- parallel bilayer of H-WTe2 on PtS2 with its upper layer shifted 7/12 of the cell's long diagonal from AbC CaC stacking, sites lettered from the bottom, anions in capitals, strained to a common lattice, AbC AbA is at 1/3: r2SCAN+rVV10 (remark: not checked against measurements) energy relative to AbC AbA stacking -4.34 meV per unit cell, interlayer spacing between the facing atomic planes 3.323 Å, electrostatic potential step (vacuum above minus below) 288.0 mV